Calculated properties

A sheet of Si2AsP in Cm (2 layers) was studied in PBE+D3(BJ), where its electron effective mass equals 0.25 m_e.
Within WC, the (11-20) surface of Ga4AlP4As in R3m (3.9 Å film) (remark: doubtful: it includes the strain energy of another functional's geometry) is found to have an E_surf of 0.70 J/m2.
The (11-20) surface of Sn2GeSeTe2 in P3m1 (8.7 Å thick film) was studied in DFT (PBE), where its mean nearest-neighbour distance equals 2.801 Å, its height difference between the highest and lowest nuclei in the film equals 6.796 Å and its shortest interatomic contact equals 2.610 Å.
Within DFT (PBE), Heusler TiFe2Sn in Fm-3m (remark: doubtful: so small a gap may close between the k-points) is found to have a calculated band gap of 0.06 eV.
The (11-20) surface of In2Al3AsSb4 in R3m (6.7 Å thick film) was studied in DFT (PBE), where its VBM depth below vacuum equals 4.88 eV.
Within MACE-MPA-0 (machine-learned potential), BaSrZrSnO6 in I-4 is found to have a volume of 14.5 Å^3/atom.
Within DFT-LDA, the (10-10) surface of Co2NiSi6 in P-3m1 (9.8 Å film) is found to have an electronic DOS in a window of about ±0.2 eV centered on the Fermi energy of 0.381 states/eV per atom.
The (0 0 1) surface of oP10-iron tetraboride (4.5 Å thick film) was studied in DFT (PBE) (remark: doubtful), where its electronic DOS in a window of about ±0.2 eV centered on the Fermi energy equals 0.421 states/eV per atom.
Within DFT (PBEsol), the (0 0 1) surface of ordered Ge0.5Si0.5O2 in P21 (7.0 Å thick film) is found to have an E_surf of 1.63 J/m2.
The (1 1 1) surface of Cu3Au-type Pt3Mn (6.8 Å thick film) was studied in r2SCAN meta-GGA, where its magnetization M equals 1.24 μB/atom.
Within HSE06@PBE, a slab model of the (001) surface of magnesium sulfide (thickness ≈ 10 Å, Sn substituted for the outermost Mg) is found to have an electron affinity χ of 3.43 eV.
Within DFT (PBEsol), a neutral lithium-on-arsenic antisite in LiMnAs in P4/nmm (24-atom simulation cell) is found to have a mean outward relaxation of the nearest neighbours around the defect of 0.040 Å and a maximum host-atom displacement of 0.186 Å.